Computed values

a-In-Ga-O (cation ratio In:Ga = 1:5), Ga atom (bonded to 5 O; 3.19 Å from the defect) at an O vacancy with one H 3.0 Å away (charge -1; as H on metal; the missing O was bonded to 3 Ga; the metals nearest to the vacant site are Ga at 1.4 Å, Ga at 1.7 Å, Ga at 2.2 Å, Ga at 3.5 Å and Ga at 3.5 Å)
functional: LAK on r2SCAN geometries
remark: such values missed their lab check; a learned potential made the glass; metals trap two of the electrons, and in HSE06 such forms are almost never as stable as charge +1; includes a lasting rearrangement of the glass; the sign means little, as η is near 1
⁷¹Ga quadrupole coupling constant (C_Q): 6.9 MHz

amorphous Ga-Zn oxide (Ga:Zn = 5:1), Ga atom (bonded to 4 O; 3.84 Å from the defect) at an O vacancy (charge +2; the missing O was bonded to 2 Ga and 1 Zn; nearest metals Ga at 2.0 Å, Ga at 2.1 Å, Zn at 2.5 Å, Ga at 3.6 Å and Zn at 3.7 Å)
functional: HSE06 on r2SCAN geometries
remark: such values missed their lab check; a learned potential made the glass
⁷¹Ga quadrupole coupling constant (C_Q): -21.6 MHz